compound  space group  system  theory  theoretical band gap [eV]
CsLaCdTe3  Cmcm  +0.75% [100] uniaxial strain  r²SCAN  2.15
Ga6AlN2As5  Cm  -  HSE06  0.86